Formula; Symmetry; System; Method; m_Zn, lowest-energy state [Bohr magnetons]; Ground-state relaxation volume [Å^3]; Shortest Zn-N distance in the lowest-energy state [Å]
dititanium nitride (Ti2N); P42/mnm; vacancy-mediated Zn diffusion, on Ti's site, paired with a vacancy of Ti; DFT-r2SCAN; 0; -2.5; 2.13